1. BiSF [P6₃mc, no. 186], (112̄0) slab, 6.0 Å slab: HSE06 mean NN distance 2.328 angstrom, slab thickness d between the centres of the outermost atoms 4.481 angstrom, shortest nearest-neighbor distance 2.092 angstrom
2. Sb₂AsS₂ [C2/m, no. 12], Nb_{Sb} (3-fold site), site fraction 1/12: HISS theoretical largest gap near E_F 0.591 eV, theoretical E_gap (HOMO-LUMO) 0.591 eV